Calculated properties

DFT-r2SCAN gives an In atom (neighbours O at 2.05, 2.10, 2.11, 2.13 and 2.14 Å; nearest metal In at 3.19 Å; 3.24 Å from the defect) at interstitial H (charge 0; as H on metal; nearest metals Zn at 1.8 Å, Ga at 3.1 Å, Zn at 3.2 Å, In at 3.2 Å and In at 3.3 Å) in InGaZnO₄ (amorphous, low density, 5.24 g/cm³) (remark: a learned potential made the glass; this method's Ga and In couplings were 30 to 70% too small in two measured radicals; the isotropic part lacks core polarization; this form is never the stable one in HSE06) an isotropic hyperfine parameter a for In-115 of -32.4 MHz, a ¹¹⁵In A-tensor principal value (smallest by absolute value) of -30.6 MHz, a second-strongest principal hyperfine coupling to the indium-115 nucleus of -32.1 MHz and a ¹¹⁵In hyperfine coupling tensor principal component (largest in magnitude) of -34.5 MHz.